transition-state theory on optB88-vdW//r2SCAN+rVV10 (no better than guessing on published processes) run on clean Mo(110) vs. amorphous SiO2 with 4.1 OH/nm², initial uptake of MoCl5 after the inhibitor bis(dimethylamino)dimethylsilane (100 Pa; a full layer wherever it stays), precursor at 10 Pa (remark: r2SCAN+rVV10 missed its lab check on sticking probabilities; first steps on ideal surfaces, not a film's selectivity; one patch of a glass that a learned potential made; the slab has a lower form; this approach missed its lab check on selectivity; uptake on Mo(110) is rough) finished: log10 of the Mo(110)/SiO2 uptake rate ratio at 250 °C = 6.6